K2UO4 [I4/mmm] | HSE06 | calculated bandgap 3.95 eV
Hf3Zr3CoSb2 [P-62m] | LDA (remark: doubtful: it includes the strain energy of another functional's geometry) | heat of formation -0.61 eV per atom
CuLi2IrH6 [P-3m1] | SevenNet-0 (machine-learned potential) | heat of formation -0.31 eV per atom
SrPtI6 [R-3m] | HSE06+D3 | volume per atom 43.4 Å3/atom